First-principles data

Within DFT (LDA), a (110) surface slab of ScZrPtPd (around 9 angstroms thick, outermost palladium swapped out for copper) is found to have an electron work function of 3.23 eV.
Within DFT-r2SCAN, the orthorhombic K2CuNbSe4(100) surface (Fddd) (thickness t = 7.1 Å) (remark: doubtful: a missing or small moment may come from starting with too little spin, or none) is found to have an electron work function of 3.84 eV.
the orthorhombic TaRh6Pt5(010) surface (Cmmm) (thickness t = 5.8 Å) was studied in DFT-PBEsol, where its electron work function equals 5.24 eV.
the tetragonal HfZr2TiN4(110) surface (P4mm) (thickness t = 6.7 Å) was studied in optB88-vdW, where its electron work function equals 2.66 eV.
The (001) surface of LaIr4Ge6 (I-42m) (13.4 Å film) was studied in DFT-HSE06, where its electron work function equals 4.89 eV.
Within optPBE-vdW, the tetragonal Sc2GaSn3(001) surface (I4_1/amd) (thickness t = 15.1 Å) is found to have an electron work function of 4.22 eV.
A neutral Te vacancy (next to 2 Ti and 1 Zr) in a sheet of ZrTi3Te8 (36-atom cell) was studied in r2SCAN+rVV10, where its electron work function equals 4.84 eV.
the rhombohedral Fe3Ge2(10-11) surface (R-3m) (thickness t = 16.7 Å) was studied in DFT-PBEsol, where its electron work function equals 4.68 eV.
The (101) surface of Ru4RhAl5 (P4/m) (10.8 Å film) was studied in DFT-PBEsol, where its electron work function equals 4.35 eV.
the hexagonal ScPdGa(10-10) surface (P-62m) (thickness t = 6.3 Å) was studied in DFT-r2SCAN, where its electron work function equals 3.70 eV.
Within BLYP, the (100) surface of Au2SnBi (Pmmn) (4.4 Å film) is found to have an electron work function of 3.80 eV.
Within DFT-r2SCAN, a (10-10) surface slab of WTi2O6 (thickness t ≈ 13 Å (ordered-cell indices), Mo substitution at the outermost Ti sites) (remark: doubtful) is found to have an electron work function of 3.37 eV.